Computed values

According to HSE06@PBE, the CuPt-ordered In0.5Al0.5P (11-20) surface (R3m) (8.1 Å thick layer) has an ionisation energy of 5.94 eV.

According to DFT (LDA), the AsIn3P2 (100) surface (Imm2) (6.3 Å thick layer) has an ionisation energy of 5.27 eV.

According to hybrid DFT (HSE06), the (11-20) surface of GaAlAsSb (P3m1) (8.4 Å film) has an ionisation energy of 5.44 eV.

According to PBE0@PBE, a sheet of WMoTe4 (Cm) (1 layer) has an ionisation energy of 5.25 eV.

At the DFT (r2SCAN) level, a 2D sheet of BiGeSbTe4 (R3m) (1 monolayer) (remark: doubtful) shows an ionisation energy of 4.61 eV.

According to DFT (PBEsol), the rutile-type manganese(II) fluoride (001) surface (5.0 Å thick layer) (remark: not the ground state) has an ionisation energy of 4.62 eV.

According to hybrid DFT (HSE06), a 2D sheet of S4SnZr (P2/m) (1 monolayer) has an ionisation energy of 7.17 eV.

At the DFT (PBEsol) level, the (11-20) surface of B2NP (R3m) (7.2 Å film) shows an ionisation energy of 5.02 eV.